With HSE06, we obtain for an O atom (bonded to 2 Al at 1.77 to 1.79 Å and 2 In at 2.23 to 2.46 Å; 4.4 Å from the defect's centre; at the interface) at an O vacancy (charge +2; 1.2 Å into the amorphous Al2O3 from the interface) in a stack of amorphous Al2O3 on the (001) surface of bixbyite In2O3 (remark: one small model of the interface) a ground-state intrinsic atomic orbital charge q_IAO of O of -0.87 e.